Calculated properties

O at a subsurface interstitial site of Al-terminated Al3Ti(110), 4 O* per cell, areal density 5.7 nm⁻², weakest-binding one moved to its minimum-energy site in the first 2.15 Å under the surface, other O* staying adsorbed / BEEF-vdW on rescaled rev-vdW-DF2 geometries (remark: the same calculation in rev-vdW-DF2 missed its lab check on pure metals; reference state: metastable, as a structure with another adatom moved lies lower) / energy difference ΔE with respect to O at the surface adsorption site 0.36 eV
subsurface interstitial O under the Si-terminated C54-TiSi2(111) surface, axes a < b < c, the most weakly bound atom of an adsorbed layer of 10.3 O atoms/nm² (7 per cell), with the others left on the surface, most stable site 2.15 to 4.3 Å deep / RPBE on rescaled rev-vdW-DF2 geometries (remark: the same calculation in rev-vdW-DF2 missed its lab check on pure metals; the clean surface is partly reconstructed; reference state: metastable, as a structure with one of the layer's atoms under the surface lies lower) / energy difference ΔE with respect to O at the surface adsorption site 2.39 eV